Formula; Symmetry; System; Functional; Result
Zr₂CsN₃; I4/mmm, #139; -; r2SCAN; "theoretical density 5.98 g/cc; energy relative to competing phases 22 meV/atom; atomization energy per atom 5.81 eV atom⁻¹"
Hg₂CuPt₂; Cmmm, #65; -; LDA; ΔE_f -0.06 eV atom⁻¹
SnInZnN₃; Cc, #9; -; r2SCAN+rVV10; mean atomic volume 14.1 Å³/atom
ScZnPO; R-3m; -; r2SCAN; magnetic moment per atom 0.00 μB per atom
ZnCuLa; Pnma, #62; -; r2SCAN; "theoretical density 7.12 g/cc; energy relative to competing phases 7 meV/atom; atomization energy per atom 3.39 eV atom⁻¹; D(E_F) 0.57 per eV per atom"
ordered Ca₂Ge₀.₅Si₀.₅; Pmc2₁, #26; -; r2SCAN+rVV10; "theoretical density 2.64 g/cc; energy relative to competing phases 0 meV/atom; atomization energy per atom 3.60 eV atom⁻¹"
BeCsSiH₅; P2₁/c, #14; -; r2SCAN; mean atomic volume 18.1 Å³/atom
SrCaBi6; Fm-3m; -; r2SCAN+rVV10; ΔE_f -0.46 eV atom⁻¹
RbAlP2; P212121; -; r2SCAN; "theoretical density 2.75 g/cc; energy relative to competing phases 37 meV/atom; atomization energy per atom 3.42 eV atom⁻¹"
Y₃C₂; C2/m, #12; -; r2SCAN; "G-modulus 53 GPa; Young's modulus (Y) 129 GPa"
Cd₂Ti₃B₄; P3̄m1, #164; -; r2SCAN; bulk modulus K 146 GPa
Au₄Hf₅; I4/mmm, #139; (001) facet; r2SCAN; surface energy 1.39 J m⁻²
AlSiS₃; R3̄, #148; -; r2SCAN+rVV10; ΔE_f -0.93 eV atom⁻¹
Re₇CN₂; P3̄m1, #164; -; r2SCAN; "theoretical density 18.96 g/cc; energy relative to competing phases 8 meV/atom; atomization energy per atom 7.09 eV atom⁻¹; D(E_F) 0.33 per eV per atom"
SnHg₂Se₄; I4̄, #82; Hᵢ center; r2SCAN+rVV10, against HSE06's band edges; H⁺ interstitial formation energy at the valence band edge 0.22 eV
brownmillerite In₂Sr₂O₅; -; -; r2SCAN; bulk modulus K 110 GPa